Computed values

In2GaN3(1 0 0) surface (Cmc21)
functional: DFT-r2SCAN
specific surface energy: 1.63 J m-2

YGe3(0 4 1) surface (Cmcm)
functional: DFT (LDA)
specific surface energy: 1.09 J m-2

GdBi6InGe4Te15(0001) surface (P3)
functional: r2SCAN+rVV10
specific surface energy: 0.15 J m-2

γ-brass Cu5Zn8(2 1 1) surface
functional: DFT-r2SCAN
specific surface energy: 1.49 J m-2

Ni8Ru(4 1 1) surface (I4/mmm)
functional: DFT-r2SCAN
specific surface energy: 2.44 J m-2

MgAuIn(1 1 0) surface (F-43m)
functional: DFT-PBEsol
specific surface energy: 0.88 J m-2

NbS3-HP(2 0 -3) surface (P21/m)
functional: r2SCAN+rVV10
specific surface energy: 0.31 J m-2

HfNb4C3NH(0 1 0) surface (Cm)
functional: DFT-r2SCAN
specific surface energy: 1.79 J m-2

Ge3Si5(1 1 0) surface (Pmma)
functional: r2SCAN+rVV10
specific surface energy: 1.49 J m-2

CuAgAl(1 0 1) surface (P2/m)
functional: DFT-r2SCAN
specific surface energy: 1.01 J m-2

SrYGaGeO6(1 1 1) surface (Pc)
functional: r2SCAN+rVV10
specific surface energy: 1.56 J m-2

Cu4In3Ga5(1 0 0) surface (P4/mbm)
functional: DFT-PBEsol
specific surface energy: 0.53 J m-2

YCo4B4(2 1 1) surface (P42/nmc)
functional: DFT-r2SCAN
specific surface energy: 2.38 J m-2

SrNi2In3 (P6/mmm), (21-31) surface, no spin
functional: DFT-r2SCAN
specific surface energy: 0.90 J m-2

Lu2CuGa3(10-13) surface (P3m1)
functional: DFT-r2SCAN
specific surface energy: 1.43 J m-2

LiCa2ICl3F(0 0 1) surface (P-1)
functional: r2SCAN+rVV10
specific surface energy: 0.07 J m-2

Ba2CaB2N4(1 1 2) surface (C2/m)
functional: r2SCAN+rVV10
remark: may be polar
specific surface energy: 1.05 J m-2

TaNi2Ru (Ama2), (010) surface, no spin
functional: DFT-r2SCAN
specific surface energy: 2.57 J m-2

Y2Pd6B(10-11) surface (R-3m)
functional: DFT-PBEsol
specific surface energy: 1.34 J m-2

V5Ge3(0001) surface (P63/mcm)
functional: DFT-r2SCAN
specific surface energy: 1.70 J m-2

Zr3N4 (Pnma), (100) surface
functional: DFT-r2SCAN
remark: perhaps lowered by a distortion
specific surface energy: 1.62 J m-2

Ba2Pd3Ag8Cd6(12-32) surface (R-3m)
functional: DFT-r2SCAN
specific surface energy: 0.81 J m-2

TiFeIrGa(3 3 1) surface (F-43m)
functional: r2SCAN+rVV10
remark: may be polar
specific surface energy: 2.56 J m-2

MgHf2Ti3N6(1 3 1) surface (C2/m)
functional: DFT-r2SCAN
specific surface energy: 1.53 J m-2